Simulation summary

| compound | system | functional | lowest plasmon energy (best-conducting or mean polarization) [eV] |
|---|---|---|---|
| B2 CaTl | wavelength: 633, thickness: 10 | r²SCAN+rVV10, for the best-conducting or the mean polarisation | 10.61 |